First-principles data

Ag2LiNaCl4 [Pmm2, no. 25] / PBE0@PBE / computed band gap: 4.36 eV
Ga2InAs3 [P3m1, no. 156], neutral missing gallium atom (site 2 of 2), 24 atoms/cell / GGA-PBE / mean outward shift of the defect site's first shell of neighbours: -0.242 Å / largest shift of a host atom: 0.473 Å
Cs2Na2PBr [P4mm] / GGA-PBE / bulk modulus: 12 GPa
WNb [Cmmm, no. 65], (010) surface plane, 6.7 Å thick film / r2SCAN meta-GGA (remark: doubtful: it includes the strain energy of another functional's geometry) / surface energy: 2.84 J/m2
Al3NiPtTi [Amm2, no. 38], (010) surface plane, 7.8 Å thick film / GGA-PBEsol / surface energy: 1.85 J/m2
AlMn3 [Fm-3m, no. 225] / GGA-PBE (remark: not the ground state; doubtful: the run may have ended in a false, metastable or unconverged electronic or spin state) / magnetic moment: 0.75 μB/atom
SnSSe [Cm, no. 8] / PET-OMat-S+D3(BJ) (machine-learned potential) / formation energy: -0.46 eV/atom
zinc-blende GaN [F-43m], (110) surface, 11.1 Å film / r2SCAN meta-GGA / electron affinity: 3.99 eV [measured: GaN (P63mc): electron affinity 4.07 eV]